Calculated properties

orthorhombic NiCo2TiSi2(100) (Pmn2_1, orthorhombic), 3.6 Å film
functional: DFT-PBEsol
ionization energy: 3.9 eV